{"formula": "single ruthenium adatom on the (111) surface of copper with quarter-monolayer oxygen coverage", "xc": "DFT-PBEsol", "remark": "not checked against measurements; the adatom is metastable, as it's lower once it enters or rearranges the surface; the added element's arrangement is assumed", "surface migration energy by the hopping mechanism, easiest direction [eV]": 1.648}
{"formula": "single molybdenum adatom on Ru(0001) whose surface layer is a quarter Mn", "xc": "r2SCAN+rVV10", "remark": "not checked against measurements; the program warned about an electronic state; the added element's arrangement is assumed", "surface migration energy by the hopping mechanism, easiest direction [eV]": 1.257}
{"formula": "single molybdenum adatom on W(110) whose surface layer is a quarter Mg", "xc": "RPBE", "remark": "not checked against measurements; the added element's arrangement is assumed", "surface migration energy by the hopping mechanism, easiest direction [eV]": 2.139, "exchange diffusion barrier with a surface atom [eV]": 2.173}
{"formula": "a single Ag adatom on one layer of pseudomorphic Ag on Mo(110)", "xc": "RPBE", "remark": "not checked against measurements; the clean slab's structure differs between functionals; the added element's arrangement is assumed", "surface migration energy by the hopping mechanism, easiest direction [eV]": 0.151}